Calculated properties

AgBiMo2O8 (space group I-4, No. 82) | DFT-PBEsol | calculated largest energy gap near the Fermi level: 2.028 eV | calculated gap between the highest occupied and lowest unoccupied levels: 2.028 eV